optB86b-vdW predicts that a two-dimensional crystal of SbVSe4 (No. 10) (number of layers: 1) (remark: doubtful: it includes the strain energy of another functional's geometry) has an energy of formation of -0.30 eV per atom.
DFT-PBEsol predicts that the (10-11) face of trigonal tellurium (No. 152) (d_slab = 5.3 Å) has a work function of 5.06 eV. Experimentally, Te (hexagonal, P3121) has a work function of 4.95 eV.
HSE06@PBE predicts that a sheet of WMoS4 (Pm) (1 layer) has a calculated smallest direct gap of 2.368 eV. As measured, bulk Mo0.5W0.5S2 (alloy, P63/mmc) has a smallest direct gap of 1.86 eV (300 K, A exciton transition energy, exciton binding not added).
DFT (LDA) gives I_Se (site 2 of 3) in a sheet of ordered W0.5Mo0.5S1.25Se0.75 (x_I = 16.7%) (remark: doubtful) an ionization potential of 4.15 eV.
DFT (LDA) gives Ga_Al in B2 nickel monoaluminide (x_Ga = 6.25%) a density of states within about 0.4 eV of the Fermi level of 0.418 states/eV per atom.
DFT-PBEsol gives ordered Sc0.75In0.25N (No. 221) (remark: doubtful: it includes the strain energy of another functional's geometry) an energy of mixing from ScN and InN in the Fm-3m structure of 57.44 meV/atom.
DFT-PBEsol predicts that the (100) face of InNi2Sb (No. 31) (d_slab = 3.8 Å) has a mean distance to the nearest neighbour of 2.471 Å, a distance between the film's outermost nuclei of 3.173 Å and a shortest distance between two atoms of 2.441 Å.
DFT (LDA) gives the (010) surface of Ge5STe4 (Cm) (8.1 Å film) a calculated band gap of 0.55 eV.
PW91 predicts that L10 CuPd (P4/mmm) (remark: doubtful: it includes the strain energy of another functional's geometry) has an energy of mixing from Pd and Cu in the Fm-3m structure of -95.83 meV/atom.
DFT-PBE predicts that Pd_Ag (6-fold site) in Zn5Ag5Sr2 (No. 183) (x_Pd = 20%) (remark: doubtful) has a density of states within about 0.4 eV of the Fermi level of 0.477 states/eV per atom.
DFT-PBEsol predicts that Al substituting for Zr in cubic BaZrO3 (Pm-3m) (1 in 8) has a lattice constant a of 4.161 Å, a mean distance from the doped site to its 6 nearest neighbours of 2.011 Å and a change in volume per atom of -2.087 %.
hybrid DFT (HSE06) gives Bi_Sn (site 2 of 2) in ordered Mg0.5Zn0.5SnO3 (No. 146) (substituted fraction x = 1/8) a calculated gap between filled and empty levels of 0.850 eV, a net spin moment of the cell of 1 μB and a largest spin moment on one atom of 0.175 μB.
SevenNet-0 (machine-learned potential) gives SnCuAg2 (No. 31) (remark: without LO-TO splitting) a top optical phonon of 160 cm⁻¹.
HSE06@PBE predicts that Al2InP2As (No. 156) has a calculated smallest direct gap of 2.468 eV.
PBE0 gives naquite (iron monosilicide) a calculated widest gap near the Fermi level of 2.275 eV and a calculated gap between filled and empty levels of 2.275 eV. Experimentally, FeSi (P213) has a band gap of 0.06 eV (cubic, approximate, below 100 K; gap closes at higher temperature).
PET-OMat-S (machine-learned potential) gives RuMo7N8 (No. 164) a shear modulus (Hill average) of 162.0 GPa, a Young's modulus (Hill average) of 419.1 GPa, an elastic constant C11 of 550.5 GPa, an elastic constant C12 of 223.4 GPa, an elastic constant C13 of 207.2 GPa and an elastic constant C33 of 681.5 GPa.